amorphous Si95Ca5 oxide by r2SCAN+rVV10 (remark: a learned potential made the glass; this method failed its lab check; its conductivities tend to be low) -> Allen–Feldman κ at 600 K 1.16 W/(m·K)
amorphous Si21Se79 by r2SCAN+rVV10 (remark: a learned potential made the glass; this method failed its lab check; its conductivities tend to be low) -> Allen–Feldman κ at 600 K 0.140 W/(m·K)
a-Si20.1La12.9Al2.9O64 by r2SCAN+rVV10 (remark: a learned potential made the glass; this method failed its lab check; its conductivities tend to be low) -> Allen–Feldman κ at 600 K 0.767 W/(m·K)
amorphous germanium-tellurium-selenium (14 at.% Ge, 38 at.% Te and 48 at.% Se) by r2SCAN+rVV10 (remark: a learned potential made the glass; this method failed its lab check; its conductivities tend to be low) -> Allen–Feldman κ at 100 K 0.119 W/(m·K), Allen–Feldman κ at 150 K 0.124 W/(m·K), Allen–Feldman κ at 200 K 0.126 W/(m·K), Allen–Feldman κ at 250 K 0.126 W/(m·K), Allen–Feldman κ at 400 K 0.127 W/(m·K), Allen–Feldman κ at 500 K 0.128 W/(m·K)
amorphous germanium-tellurium-selenium (25 at.% Ge, 37 at.% Te and 38 at.% Se) by r2SCAN+rVV10 (remark: a learned potential made the glass; this method failed its lab check; its conductivities tend to be low) -> Allen–Feldman κ at 600 K 0.123 W/(m·K)
amorphous silicon-selenium (35 at.% Si and 65 at.% Se) by r2SCAN+rVV10 (remark: a learned potential made the glass; this method failed its lab check; its conductivities tend to be low) -> Allen–Feldman κ at 100 K 0.135 W/(m·K), Allen–Feldman κ at 150 K 0.151 W/(m·K), Allen–Feldman κ at 200 K 0.162 W/(m·K), Allen–Feldman κ at 250 K 0.169 W/(m·K), Allen–Feldman κ at 400 K 0.179 W/(m·K), Allen–Feldman κ at 500 K 0.181 W/(m·K)
amorphous Zn38Sn37In25 oxide by r2SCAN+rVV10 (remark: a learned potential made the glass; this method failed its lab check; its conductivities tend to be low) -> Allen–Feldman κ at 100 K 0.444 W/(m·K), Allen–Feldman κ at 150 K 0.584 W/(m·K), Allen–Feldman κ at 200 K 0.680 W/(m·K), Allen–Feldman κ at 250 K 0.746 W/(m·K), Allen–Feldman κ at 400 K 0.847 W/(m·K), Allen–Feldman κ at 500 K 0.876 W/(m·K)
a-In28.1Hf9.9O62 by r2SCAN+rVV10 (remark: a learned potential made the glass; this method failed its lab check; its conductivities tend to be low) -> Allen–Feldman κ at 600 K 0.917 W/(m·K)
amorphous silicon-selenium (33 at.% Si and 67 at.% Se) by r2SCAN+rVV10 (remark: a learned potential made the glass; this method failed its lab check; its conductivities tend to be low) -> Allen–Feldman κ at 100 K 0.129 W/(m·K), Allen–Feldman κ at 150 K 0.147 W/(m·K), Allen–Feldman κ at 200 K 0.158 W/(m·K), Allen–Feldman κ at 250 K 0.165 W/(m·K), Allen–Feldman κ at 400 K 0.175 W/(m·K), Allen–Feldman κ at 500 K 0.178 W/(m·K)
a-Hf17.4Ta13.7O68.9 by r2SCAN+rVV10 (remark: a learned potential made the glass; this method failed its lab check; its conductivities tend to be low) -> Allen–Feldman κ at 100 K 0.359 W/(m·K), Allen–Feldman κ at 150 K 0.487 W/(m·K), Allen–Feldman κ at 200 K 0.586 W/(m·K), Allen–Feldman κ at 250 K 0.661 W/(m·K), Allen–Feldman κ at 400 K 0.789 W/(m·K), Allen–Feldman κ at 500 K 0.832 W/(m·K)
a-Si35.6O50.9N13.5 by r2SCAN+rVV10 (remark: a learned potential made the glass; this method failed its lab check; its conductivities tend to be low) -> Allen–Feldman κ at 600 K 1.13 W/(m·K)
a-Al14.3La11.7Hf9Zr2.6O62.3 by r2SCAN+rVV10 (remark: a learned potential made the glass; this method failed its lab check; its conductivities tend to be low) -> Allen–Feldman κ at 600 K 0.947 W/(m·K)